First-principles data

[DFT-r2SCAN] CV2 (space group No. 164), uniaxially strained by -1.2% along [11-20]: lowest zone-centre optic mode frequency (negative when imaginary) = 215.1 1/cm
[DFT-PBEsol] Li2LaAlO4 (space group No. 121): lowest zone-centre optic mode frequency (negative when imaginary) = 177.4 1/cm, direction-averaged optical dielectric constant = 3.851, direction-averaged n(0) = 1.962, ne − no = 0.043
[DFT-r2SCAN] Y2O2Te (yttrium oxytelluride) (space group No. 139), pressurized to 2.5 GPa: lowest zone-centre optic mode frequency (negative when imaginary) = 77.03 1/cm, average lattice thermal conductivity at 300 K = 6.972 W/(m·K), lattice thermal conductivity κ⊥ (normal to c) at 300 K = 8.859 W/(m·K), mean κ_lat of the monoisotopic crystal at T = 300 K = 7.037 W/(m·K)
[MACE-MPA-0+D3(BJ) (machine-learned potential)] CsLiZnO2 (space group I-4m2): lowest zone-centre optic mode frequency (negative when imaginary) = 57.88 1/cm
[DFT-r2SCAN] YCd2SbO6 (space group No. 146): lowest zone-centre optic mode frequency (negative when imaginary) = 89.42 1/cm
[PET-OMAD-S (machine-learned potential)] RbAlPH (space group No. 186), (0001) plane strained biaxially by -1.5%: lowest zone-centre optic mode frequency (negative when imaginary) = 62.72 1/cm
[DFT (LDA)] RuRhAl2 (space group P4/mmm): lowest zone-centre optic mode frequency (negative when imaginary) = 152.0 1/cm
[DFT-HSE06] Mn3PtN antiperovskite (remark: not the ground state): lowest zone-centre optic mode frequency (negative when imaginary) = 114.1 1/cm
[DFT-HSE06] TiIr7 (space group No. 225), (001) plane strained biaxially by -2%: lowest zone-centre optic mode frequency (negative when imaginary) = 105.8 1/cm
[DFT-r2SCAN] Ba2LuVO6 (space group No. 225) (remark: doubtful: two programs disagree under PBEsol): lowest zone-centre optic mode frequency (negative when imaginary) = 113.0 1/cm
[PET-OMAD-S+D3(BJ) (machine-learned potential)] Zn3Se2Te (space group No. 21): lowest zone-centre optic mode frequency (negative when imaginary) = 52.94 1/cm, average lattice thermal conductivity at 300 K = 10.42 W/(m·K), mean κ_lat of the monoisotopic crystal at T = 300 K = 10.80 W/(m·K)
[DFT-r2SCAN] Ga5PAs2Sb2 (space group No. 44), in the unit cell of In5PAs2Sb2: lowest zone-centre optic mode frequency (negative when imaginary) = 56.72 1/cm